Compound, Space group, Method, Formation energy per atom [eV atom⁻¹]
Mo2Sb2O11, P-1, r²SCAN, -1.74
Sb2Te2S, "R-3m, #166", r²SCAN+D4, -0.19